Calculated properties

DFT-r2SCAN predicts that Al₄Pt₂Ca [Pnma] has an average volume of calcium atoms by Bader partitioning of 12.7 Å³, an average volume of platinum atoms by Bader partitioning of 36.0 Å³ and an average volume of aluminum atoms by Bader partitioning of 9.4 Å³.